Simulation summary

Compound  Symmetry  Theory  Modulus of rigidity [GPa]  Modulus of elasticity [GPa]
Sr<sub>3</sub>WN<sub>3</sub>  P6<sub>3</sub>/m, No. 176  r2SCAN meta-GGA  33  84
SrZnOS  P6<sub>3</sub>mc, No. 186  r2SCAN meta-GGA  34  87
Na<sub>2</sub>AuZn  C2/m, No. 12  r2SCAN meta-GGA  14  37
V<sub>2</sub>GaC MAX phase  -  r2SCAN meta-GGA  133  322
ScAsS  Pnma, No. 62  r2SCAN meta-GGA  62  152
Ta<sub>2</sub>Cr<sub>2</sub>C<sub>3</sub>  R-3m, No. 166  DFT (PBEsol)  111  294
FeB-type ZrGe  -  r2SCAN meta-GGA  76  191
Y<sub>2</sub>Fe<sub>2</sub>Si<sub>2</sub>B  C2/m, No. 12  r2SCAN meta-GGA  76  182
NbO(AsO4)  P4/n  r2SCAN meta-GGA  54  124
CaLaFeTaO<sub>6</sub>  Pc, No. 7  r2SCAN meta-GGA  55  149
BaTb<sub>2</sub>Se<sub>4</sub>  Pnma, No. 62  r2SCAN meta-GGA  29  74
Sc<sub>4</sub>O<sub>5</sub>  I4/m, No. 87  r2SCAN meta-GGA  104  259
Mg<sub>3</sub>Ag<sub>6</sub>Zn  P2<sub>1</sub>/m, No. 11  r2SCAN meta-GGA  24  65
BiInS<sub>3</sub>  Pnma, No. 62  r2SCAN+rVV10  20  53
Ba<sub>4</sub>SrO<sub>5</sub>  I4/m, No. 87  r2SCAN+rVV10  41  105
Nb<sub>2</sub>MnFe<sub>3</sub>  P6<sub>3</sub>/mmc, No. 194  r2SCAN meta-GGA  91  230
CsGdZnO<sub>3</sub>  Cmcm, No. 63  r2SCAN meta-GGA  26  66
Ti<sub>3</sub>Al<sub>2</sub>  R-3m, No. 166  r2SCAN meta-GGA  61  155
Cd(VO)<sub>2</sub>(PO<sub>4</sub>)<sub>2</sub>  Fdd2, No. 43  r2SCAN+U  72  184
BaCaBi  I4/mmm  r2SCAN+rVV10  21  52
NbPt6Ga  P4/mmm  r2SCAN meta-GGA  89  240
TaRhGe  Pnma  r2SCAN+rVV10  105  275
Sc<sub>3</sub>Pt<sub>4</sub>In  Pmma, No. 51  r2SCAN meta-GGA  39  107
Sr4In3Ge  Pmm2  r2SCAN meta-GGA  21  52
Mn<sub>5</sub>Ga<sub>3</sub>  Cmmm, No. 65  r2SCAN meta-GGA  55  135
RbNaCoO3  C2/c  r2SCAN+U  32  82
CaCu<sub>3</sub>Fe<sub>2</sub>Sb<sub>2</sub>O<sub>12</sub>  Pn-3, No. 201  r2SCAN+U+rVV10  104  268
ZnFeGe2O6  C2/c  r2SCAN+U  51  132
YCo<sub>3</sub>Ni<sub>2</sub>  Cmmm, No. 65  r2SCAN meta-GGA  65  171
Ba4Nb25O40  P2/m  r2SCAN meta-GGA  87  226
Sr<sub>2</sub>GeTe<sub>2</sub>S<sub>2</sub>  P2<sub>1</sub>/m, No. 11  r2SCAN+rVV10  20  51
PbAl4O7  Pmn21  r2SCAN meta-GGA  34  84